crystal; symmetry; case; method; remark; result; experiment
CaMgTl2BrCl5; P1, triclinic; -; GGA-PBEsol; -; mean distance from Br to its 2 nearest neighbours 2.781 Å; -
Cu4Ag4Ge; I4/mmm; -; r²SCAN; -; "density of states within about 0.4 eV of the Fermi level 0.271 states/eV per atom; highest zone-centre vibration of the computed cell 190.9 cm⁻¹; energy of mixing from Cu8Ge and Ag8Ge in the I4/mmm structure 117.8 meV/atom"; -
FeIr3; P4/mmm, tetragonal; -; GGA-PBEsol; -; "lattice constant a 3.769 Å; lattice constant c 3.763 Å; density 19.65 g/cm³; mean distance to the nearest neighbour 2.663 Å"; FeIr3 (chengdeite, Pm-3m): density 19.3 g/cm³ (X-ray density)
Hg2ZnSSe2; Cm, monoclinic; -; TPSSh; -; calculated band gap 0.44 eV; -
TaAuAl; P4/nmm, tetragonal; -; r²SCAN; -; calculated band gap 0.00 eV; -
Sr2Cu2Ag; Immm, orthorhombic; -; PET-OMAD-S (machine-learned potential); -; volume 23.1 Å³/atom; -
InGa2BSb3P; Cm, monoclinic; (010)-plane biaxial strain: +2%; r²SCAN; doubtful; energy relative to the unstrained cell 7.112 meV/atom; -
NbSn3S8; P-3m1; at 0.5 GPa; r2SCAN+D3(BJ); -; density of states within about 0.4 eV of the Fermi level 0.287 states/eV per atom; -
TiSe2Cl2; P-1, triclinic; same cell size and shape as ZrSe2Cl2; r2SCAN+D3(BJ); -; calculated smallest direct gap 0.982 eV; -
Zr3Al; Pmmn, orthorhombic; -; GGA-PBEsol; -; phonon-limited resistivity at 300 K 99.2 μΩ cm; Zr3Al (Pm-3m): resistivity 93 μΩ cm (293 K)
Mg3Zn2S3Se2; Cm, monoclinic; -; HSE; -; "density 3.322 g/cm³; mean distance to the nearest neighbour 2.411 Å; lattice constant a 13.37 Å; lattice constant b 4.003 Å; lattice constant c 9.877 Å; β of the conventional cell 120.0 °"; -
rock-salt zirconium mononitride; -; ε_biax = -2.4% in the (111) plane, all other strains zero; GGA-PBEsol; without LO-TO splitting; top optical phonon 554 cm-1; -
Ba4Zr3PbO12; Im-3m, cubic; -0.8% axial strain in the [111] direction; SevenNet-l3i5 (machine-learned potential); -; "energy relative to the unstrained cell 0.597 meV/atom; uniaxial stress, positive in tension -1.533 GPa"; -
SnCo3Ge2; P6/mmm, hexagonal; -; r²SCAN; without LO-TO splitting; top optical phonon 320 cm-1; -
anatase titania; I41/amd, tetragonal; +1.6% [001] uniaxial strain, lateral dimensions fixed; GGA-PBEsol; -; "energy relative to the unstrained cell 1.740 meV/atom; uniaxial stress, positive in tension 3.069 GPa"; -
AcScSeO6; P312, trigonal; same cell size and shape as AcScTeO6; r2SCAN+D3(BJ); -; "lowest optical phonon at the zone centre (negative if imaginary) 94.42 cm⁻¹; mean electronic relative permittivity 3.808; long-wavelength refractive index (mean over directions) 1.951; birefringence (extraordinary less ordinary index) -0.127"; -